Calculations on the reaction BH3(g) → BH2* + H* (dissociative adsorption) at the two atoms of one dimer (bare Si and bare Si) on clean strained Si(001)-(2×1), ε∥ = +3.0% (slab model with a 2.51 nm² lateral cell) with rev-vdW-DF2//r2SCAN+rVV10 (remark: not checked against measurements) yield an adsorption energy before reaction (negative if bound) of -2.03 eV and a ΔE_rxn from the separated reactants to the product of -1.99 eV.
Calculations on an O atom (bonded to C; accepting an H bond from O) of gaseous acetylacetone (enol) (Hacac) (gas phase, single molecule) with r2SCAN on r2SCAN+rVV10 geometries yield a Bader atomic charge q(O) in the electronic ground state of -1.18 e and a QTAIM charge of O in the presence of the core hole, including the hole's charge of -0.69 e.
Calculations on the reaction RhCl₂(a) → RhCl(a) + Cl(a) on RhSi(011) in the MnP structure with Si termination (axes b < a < c) with optB88-vdW//rev-vdW-DF2 (remark: the same calculation in rev-vdW-DF2 missed its lab check; no saddle was found on the path; the top lies below the separated reactants or products) yield an energy barrier of the proposed pathway from the adsorbed reactant of -0.05 eV.
With HSE06 on r2SCAN geometries, we obtain for an O atom (bonded to 1 In, 1 Ga and 1 Zn; 2.78 Å from the defect) at an O vacancy (charge +2; the missing O was bonded to 2 In and 2 Ga; nearest metals Ga at 2.3 Å, In at 2.3 Å, Ga at 2.6 Å, In at 2.6 Å and In at 3.4 Å) in amorphous In-Ga-Zn oxide (In:Ga:Zn = 4:2:3) (remark: such values missed their lab check; a learned potential made the glass) a ¹⁷O quadrupole coupling C_Q (eQV_zz/h) of 2.76 MHz.
Calculations on CH₃CH(CH₃)NCHCO* dissociation into CH₃CH(CH₃)NCH* and CO* on Ni(111) with harmonic transition-state theory on RPBE//rev-vdW-DF2 yield a log10 of the forward rate constant in s⁻¹ at 200 °C of 9.8, a log10 of the forward rate constant in s⁻¹ at 300 °C of 10.5, a log10 of the forward rate constant in s⁻¹ at 400 °C of 10.9 and a log10 kb (s⁻¹ per site, unit coverages) at 300 °C of 0.3.
Calculations on a Ga atom (bonded to 4 O; 3.96 Å from the defect) (the lower in shift of 2 such) at an O vacancy holding two H (charge 0; as two H on metals; the missing O was bonded to 3 In and 1 Zn; nearest metals In at 2.1 Å, Zn at 2.3 Å, In at 2.5 Å, In at 2.6 Å and Zn at 3.4 Å) in a-InGaZnO (In:Ga:Zn = 1:1:2) with r²SCAN (remark: not checked against measurements; a learned potential made the glass; includes a lasting rearrangement of the glass; with the core hole its sign may differ) yield an initial-state Ga 1s core-level shift (CLS) from the mean Ga binding energy in the defect-free film of -0.19 eV and a defect-induced initial-state shift in the Ga 1s binding energy of the same atom of -0.12 eV.
With rev-vdW-DF2, we obtain for the reaction AlH2(acac)* → AlH(acac)* + H* on Ir(111) (acac: acetylacetonate) (remark: this method missed its lab check) a TS energy vs. gas-phase reactant of -3.73 eV.
Calculations on the reaction Rh(C2H4)2(acac)* → Rh(CH3C(O)CHC(CH2)O)(C2H4)2* + H* on Rh(211) (acac: acetylacetonate) with rev-vdW-DF2 yield a length of the breaking C-H bond in the transition state of 1.45 angstrom, a modulus of the imaginary harmonic frequency of the transition structure on a rigid slab of 738 cm^-1, a net Bader charge of the adsorbate at the transition state of -0.37 e and a ZPVE correction to the forward barrier height of -0.12 eV.